When ZnWN2 in P63mc (at 5 GPa) is calculated with r2SCAN, the change in volume is -1.760 %. We ran HSE06 on BiOF (bismuth oxide fluoride) in R-3m, #166 (at 3 GPa) and found that its change in volume is -3.640 %. When MgGeZnSe3 in P3m1, #156 (at 1 GPa) is calculated with HSE06, the change in volume is -1.391 %. We ran r2SCAN on La4RhAu2In in R-3m, #166 (at 3 GPa) and found that its change in volume is -3.931 %. We ran r2SCAN on Sc6NiPt3Cu6 in P-6, #174 (at 1.5 GPa) and found that its change in volume is -1.274 %. We ran r2SCAN on Ta5AgIn4 in P4/mmm, #123 (at 4 GPa) and found that its change in volume is -2.468 %. When Ge3Te4 in R-3m, #166 (at 3 GPa) is calculated with r2SCAN+rVV10, the change in volume is -6.356 %. We ran r2SCAN+D3(BJ) on Hf3ZrSe3Te5 in P3m1, #156 (at 3 GPa) and found that its change in volume is -7.900 %. We ran r2SCAN on Ag3Zn2F7 in I4/mmm, #139 (at 8 GPa) and found that its change in volume is -7.404 %. When SnCdTeSe in P4/mmm, #123 (at 3 GPa) is calculated with r2SCAN, the change in volume is -4.912 %. When Pt3ZrTeSe7 in P3m1, #156 (at 2 GPa) is calculated with r2SCAN+D3(BJ), the change in volume is -5.338 %. We ran r2SCAN on Pd6Si in P4/mmm, #123 (at 6 GPa) and found that its change in volume is -3.055 %. When CoNi3SiGe in P3m1, #156 (at 3 GPa) is calculated with r2SCAN, the change in volume is -1.336 %. We ran r2SCAN on ordered Sc4.5Al1.5N in P-3m1, #164 (at 8 GPa) and found that its change in volume is -7.285 %. When Y6WO12 in R-3, #148 (at 8 GPa) is calculated with r2SCAN, the change in volume is -4.514 %. When Ag3CuBr8 in R-3m, #166 (at 4 GPa) is calculated with r2SCAN, the change in volume is -7.231 %.